r²SCAN predicts that C (space group Fd-3m) ([100] tensile deformation with full transverse and shear relaxation) has a d(C–C) (most elongated C–C bond, tensile strain ε = 12.5%) of 1.603 angstrom, a d(C–C) (most elongated C–C bond, tensile strain ε = 15%) of 1.618 angstrom, a d(C–C) (most elongated C–C bond, tensile strain ε = 17.5%) of 1.634 angstrom, a d(C–C) (most elongated C–C bond, tensile strain ε = 20%) of 1.651 angstrom, a d(C–C) (most elongated C–C bond, tensile strain ε = 22.5%) of 1.668 angstrom and a d(C–C) (most elongated C–C bond, tensile strain ε = 25%) of 1.686 angstrom.